First-principles data

r2SCAN on HSE06 geometries predicts that the C-Mg pair (C_O–Mg_Si) in alpha-quartz SiO2 (P3221) (charge 0, spin 1, about C1 symmetry, nucleus: C with 1 O at 1.35 Å and 1 Si at 1.84 Å, part of the defect and with the most spin) (remark: the ground state is unsure) has an atomic spin population (Voronoi partitioning) of 1.567 electrons.

HSE06 hybrid DFT predicts that the N-O pair (N_Si–O_i) in diamond cubic Si (charge 0, spin 1/2, about C1 symmetry, nucleus: Si with 4 Si at 2.35 to 2.36 Å, 5.84 Å from the atom with the most spin) has an atomic spin population (Voronoi partitioning) of 0.018 electrons, a Ns↑ − Ns↓ in the atom's PAW sphere of 0.002 electrons and a l = 1 component of the spin population in the atom's PAW sphere of 0.006 electrons.

PBEsol on HSE06 geometries gives P on Si's site next to a vacancy of N in beta-Si3N4 (P63/m) (charge -1, spin 1/2, on the N site with 3 Si at a mean 1.74 Å, about C1 symmetry, nucleus: Si with 3 N at 1.80 to 1.81 Å, 2.69 Å from the atom with the most spin) (remark: this charge is never the stable one) an atomic spin population (Voronoi partitioning) of 0.190 electrons.

r2SCAN on HSE06 geometries gives Mn at the Si position (Mn_Si) in 4H-SiC (4H polytype, charge -2, spin 5/2, on the hexagonal site of Si, about C3v symmetry, nucleus: C with 3 Si at 1.81 to 1.82 Å and 1 Mn at 2.07 Å, 2.07 Å from the atom with the most spin, mean of 3 alike) an atomic spin population (Voronoi partitioning) of 0.059 electrons.

PBEsol on HSE06 geometries predicts that F on O's site in HfO2 (Pca21) (charge 0, spin 1/2, on the O site with 3 Hf at a mean 2.10 Å, about C1 symmetry, nucleus: Hf with 7 O at 2.07 to 2.19 Å, 3.3 Å from the atom with the most spin) (remark: this charge is never the stable one; the electron may be partly the host's own) has an atomic spin population (Voronoi partitioning) of 0.082 electrons.

HSE06 hybrid DFT gives an O interstitial (O_i) in rutile SnO2 (charge +1, spin 1/2, about C1 symmetry, nucleus: Sn with 7 O at 1.94 to 2.34 Å, 2.28 Å from the atom with the most spin) an atomic spin population (Voronoi partitioning) of -0.002 electrons, a l = 1 component of the spin population in the atom's PAW sphere of -0.001 electrons, a d contribution to the site's PAW-sphere spin magnetisation of -0.002 electrons and a Nf↑ − Nf↓ in the atom's PAW sphere of -0.001 electrons.

DD-PBE0 on HSE06 geometries predicts that C at an interstitial site (C_i) in zinc blende SiGe (F-43m) (an ordered alloy, charge +1, spin 1/2, about C2v symmetry, nucleus: Ge with 4 Si at 2.38 to 2.40 Å, 3.33 Å from the atom with the most spin, mean of 4 alike) (remark: sensitive to the k-mesh) has an atomic spin population (Voronoi partitioning) of 0.035 electrons.